Computed values

An O atom (bonded to 4 In at 2.13 to 2.34 Å) in low-density amorphous InGaZnO4 (5.53 g/cm³) (sample 8, generated by quenching, no defect introduced) was studied in r2SCAN with semicore states (remark: such values missed their lab check; a learned potential made the glass), where its ¹⁷O NMR quadrupolar coupling parameter C_Q equals 3.27 MHz.